Computed values

According to PET-OMat-S (machine-learned potential), Ti-site Zr (Zr_Ti) in TiTaSi4 in F222, #22 (1 in 6) has a substitution energy of 0.24 eV. According to DFT (PBEsol), a neutral N vacancy (next to 3 Ge) in Ge5SiN8 in I-4 (28-atom cell) (remark: doubtful: the moment doesn't fit the electron count, so bands are partly filled on this k-mesh) has a net spin moment of the cell of 0.817 μB and a largest spin moment on one atom of 0.068 μB. According to SevenNet-0 (machine-learned potential), Cs2PbCdBr3Cl3 in Pmmm, #47 (remark: doubtful: the cell and its end members may not have kept one structure) has an energy of mixing from Cs2PbCdBr6 and Cs2PbCdCl6 in the P4/mmm structure of -3.479 meV/atom. According to r²SCAN+rVV10, the neutral N vacancy (V_N) (next to 1 Mg and 3 Sn) in MgSnN2 in P3m1, #156 (under -2% of biaxial strain in the (0001) plane, 36-atom cell, from the pure elements) (remark: doubtful: it includes the strain energy of another functional's geometry) has a formation energy of 2.20 eV. According to PW91, Ga-site Cd (Cd_Ga) in In2GaP3 in I-4m2, #119 (under -1% of biaxial strain in the (001) plane (on the ordered crystal's own axes), 1 in 5) has a calculated widest gap near the Fermi level of 1.082 eV and a calculated gap between filled and empty levels of 0.000 eV. According to rev-vdW-DF2, a sheet of PbBr2 in Cmce (2 layers) has a mean distance to the nearest neighbour of 3.057 Å, a height between the outermost atoms of 9.928 Å and a mean spacing of the layers of 6.523 Å. According to DFT (PBEsol), Hf2RuNi in P4/mmm has a volume of 16.1 Å³ per atom. According to DFT (PBEsol), MgGa2SnN4 in Pm, #6 has a shear modulus (Hill average) of 76.89 GPa and a Young's modulus (Hill average) of 197.4 GPa.